Calculated properties

| Compound | Symmetry | Theory | Result |
|---|---|---|---|
| gadolinium mercury oxide (Gd2HgO4) | P-3m1 | r²SCAN | largest atomic moment 6.84 μB; magnetisation 0.00 T; lead of parallel spins over the best other order -3 meV per magnetic atom |
| cubic perovskite potassium vanadium trifluoride | - | r²SCAN | largest atomic moment 2.24 μB; magnetisation 0.00 T; lead of parallel spins over the best other order -47 meV per magnetic atom |
| B1 yttrium monosulfide | - | r²SCAN+rVV10 | energy of formation -2.31 eV/atom |
| Sr2RuTaO6 | P21/c | r²SCAN | bulk modulus 185 GPa |